Simulation summary

stack of nitrided GeO2 on Ge(001), interface number 1 | TASK (remark: one small model of the interface; the same calculation in HSE06 missed its lab check) | valence band edge of Ge relative to that of amorphous GeO2: 3.10 eV | conduction band offset (CBO) of amorphous GeO2 relative to Ge, positive if the amorphous GeO2 CBM is higher: 1.41 eV
ZrO2/SiO2/Si(001) stack, interface 1, the upper (001) face of Si against SiO2 | TASK (remark: one small model of the interface; the same calculation in HSE06 missed its lab check) | valence band edge of Si relative to that of amorphous SiO2: 3.74 eV | conduction band offset (CBO) of amorphous SiO2 relative to Si, positive if the amorphous SiO2 CBM is higher: 3.75 eV
amorphous Al2O3 on amorphous SiO2, interface number 1 | HISS (remark: one small model of the interface; the same calculation in HSE06 missed its lab check) | valence band offset, VBM of amorphous Al2O3 minus VBM of amorphous SiO2: 0.51 eV | conduction band edge offset between amorphous Al2O3 and amorphous SiO2 (positive when the Al2O3 edge is lower): 1.52 eV
2D heterojunction of monolayer ZrSe2 and polar α-In2Se3-structured monolayer Ga2Se3, 1×1 overlayer on a 1×1 polar substrate strained to fit, tetrahedral side up, substrate P↑ (toward ZrSe2) | rev-vdW-DF2 with spin-orbit coupling (remark: not checked against measurements; rough, as the gap is nearly or fully closed) | Ev(ZrSe2) − Ev(polar layer): -0.251 eV | ZrSe2 VBM with respect to the vacuum level below the polar layer: -6.333 eV | vacuum-aligned CBM of ZrSe2 (vacuum reference below the polar layer): -6.087 eV
stack of La-doped HfO2/SiO2 on Si(001), interface 1, the upper (001) face of Si against SiO2 | HISS (remark: one small model of the interface; the same calculation in HSE06 missed its lab check) | valence band edge of Si relative to that of amorphous SiO2: 4.43 eV | conduction band offset (CBO) of amorphous SiO2 relative to Si, positive if the amorphous SiO2 CBM is higher: 2.71 eV
2D heterojunction of monolayer GaSe and polar α-In2Se3-structured monolayer Ga2Se3, 1×1-on-1×1 interface, polar layer strained to the common lattice, its dipole oriented away from the GaSe adjoining its hexacoordinate side | r2SCAN+rVV10 (remark: not checked against measurements) | Ev(GaSe) − Ev(polar layer): 0.329 eV | GaSe VBM with respect to the vacuum level below the polar layer: -4.698 eV | conduction-band offset (CBO) of GaSe with respect to the polar layer: 1.336 eV | vacuum-aligned CBM of GaSe (vacuum reference below the polar layer): -2.238 eV
Si4O5N2/Si(001) stack, interface number 2 | HISS (remark: one small model of the interface; the same calculation in HSE06 missed its lab check) | valence band edge of Si relative to that of amorphous Si4O5N2: 2.55 eV | conduction band offset (CBO) of amorphous Si4O5N2 relative to Si, positive if the amorphous Si4O5N2 CBM is higher: 2.91 eV
monolayer HfS2 supported by a polar CuInP2S6 monolayer, commensurate √3×√3/1×1 stack, 30° relative rotation, matching strain applied to the polar layer, its dipole moment directed towards HfS2, which faces its copper side | optB86b-vdW (remark: not checked against measurements) | Ev(HfS2) − Ev(polar layer): -0.379 eV | HfS2 VBM with respect to the vacuum level below the polar layer: -6.940 eV | conduction-band offset (CBO) of HfS2 with respect to the polar layer: -0.679 eV | vacuum-aligned CBM of HfS2 (vacuum reference below the polar layer): -5.756 eV
stack of nitrided SiO2 on Si(110), interface number 2 | HISS (remark: one small model of the interface; the same calculation in HSE06 missed its lab check) | valence band edge of Si relative to that of amorphous SiO2: 4.14 eV | conduction band offset (CBO) of amorphous SiO2 relative to Si, positive if the amorphous SiO2 CBM is higher: 2.99 eV
a stack of pseudomorphic In0.5Al0.5As on In0.5Ga0.5As(001), interface 1 | TASK (remark: the alloy is an ordered stand-in; the same calculation in HSE06 missed its lab check) | valence band offset (VBM of In0.5Ga0.5As less that of In0.5Al0.5As): 0.26 eV
monolayer H-MoTe2 on a polar monolayer of α-In2Se3-type Ga2S3, 1×1 on 1×1 cells, the polar layer strained to fit, the polar layer's dipole towards H-MoTe2, which lies on its fourfold side | HSE06 on r2SCAN+rVV10 geometries (remark: not checked against measurements) | valence band offset (H-MoTe2's edge minus the polar layer's): 0.510 eV | valence band edge of H-MoTe2 relative to the vacuum below the polar layer: -6.884 eV | conduction band edge of H-MoTe2 relative to the vacuum below the polar layer: -5.357 eV
monolayer HfSe2 supported by a polar CuInP2Se6 monolayer, commensurate √3×√3/1×1 stack, 30° relative rotation, matching strain applied to the polar layer, its dipole moment directed towards HfSe2, which faces its copper side | HSE06 on r2SCAN+rVV10 geometries (remark: not checked against measurements) | Ev(HfSe2) − Ev(polar layer): 0.090 eV | HfSe2 VBM with respect to the vacuum level below the polar layer: -6.424 eV | conduction-band offset (CBO) of HfSe2 with respect to the polar layer: -0.625 eV | vacuum-aligned CBM of HfSe2 (vacuum reference below the polar layer): -5.141 eV